With SCAN0, we obtain for Pb2Ti3O8 (C2/m) (+1.5% biaxial strain in the (010) plane, other dimensions held) a calculated band-gap energy of 4.03 eV.
Calculations on Nb2VMn3 (P4/mmm) (+3% biaxial strain in the (110) plane, other dimensions held) with SOGGA yield a near-Fermi-level density of states (DOS, window half-width ≈ 0.2 eV) of 0.407 states/eV per atom, a strain energy of 37.21 meV per atom and a direction-averaged in-plane stress σ_ip (positive for tension) of 14.63 GPa.
With OFR2, we obtain for TaPd₂Al (Cmmm, No. 65) a cell volume per atom of 14.9 A^3/atom.
With PET-OMAD-S (machine-learned potential), we obtain for ZnInGaHfN₄ (Pm, No. 6) a lowest ω_opt(Γ) (< 0 if imaginary) of 89.23 cm-1.